DFT results

HISS gives regular As-As bond + Cl, near the Al2O3/In0.5Ga0.5As(001) interface, As-terminated (1.2 Å below the upper Al2O3/As-terminated In0.5Ga0.5As(001) interface (interface 1), in the In0.5Ga0.5As) (remark: one site in one model; includes a wider rearrangement of the stack; not checked against measurements) a binding energy Eb referenced to an isolated Cl atom, positive for a bound state, with the defect charge unchanged at +2 of 2.49 eV and a binding energy Eb referenced to an isolated Cl atom, positive for a bound state, with the defect charge unchanged at +1 of 2.40 eV.